With r²SCAN, we obtain for Sc at the Ti position in Zr2TiSi2 in P4/mbm, #127 (substitution level 1/6) a substitution energy E_sub of 0.14 eV. With PBEsol+DMFT, we obtain for the (110) surface plane of Ir3CoSi2 in Pmc21, #26 (3.5-Å-thick slab) a calculated band-gap energy of 0.00 eV. Calculations on the (010) surface plane of Bi2InSbTe6 in Imm2, #44 (9.5-Å-thick slab) with GGA-PBEsol (remark: doubtful: the cells may differ in a second way, such as a distortion that only some of them made, so their differences needn't come from the stated change) yield a surface energy per unit area of 0.24 J m⁻². With r²SCAN, we obtain for the (10-11) surface plane of La2PtAl6Si4 in R-3m, #166 (10.8-Å-thick slab) an electronic DOS in a window of about ±0.2 eV centered on the Fermi energy of 0.280 states/eV per atom. With GGA-PBEsol, we obtain for a neutral vacant Ga site (site 4 of 4) in ScGa4Al3N8 in Cm, #8 (32 atoms per supercell) a net μ_spin per cell of 3 μ_B and a maximum local spin moment of 0.528 μ_B. With GGA-PBEsol, we obtain for Li3Tl12S2F13 in P1 (far pair) (remark: doubtful: the cells may differ in a second way, such as a distortion that only some of them made, so their differences needn't come from the stated change) an E(pair) − E(isolated defects) of -2.718 eV. With HSE, we obtain for V6WSi in Pm-3, #200 an electronic DOS in a window of about ±0.4 eV centered on the Fermi energy of 0.574 states/eV per atom. Calculations on a neutral interstitial Cu atom in RaB2PbO6 in R-3, #148 (30 atoms per supercell) with HSE (remark: doubtful) yield a calculated widest DOS gap near the Fermi level EF of 2.199 eV.